DFT results

hcp Ru (11-23)[1-100] symmetric tilt grain boundary containing Mo, on a Ru site at a distance of 0.6 Å from the grain boundary plane, 1 solute atom per 0.83 nm² of boundary / r2SCAN meta-GGA (remark: this method missed its lab check) / ΔE_seg (bulk Ru substitutional reference, negative = exothermic segregation) -0.30 eV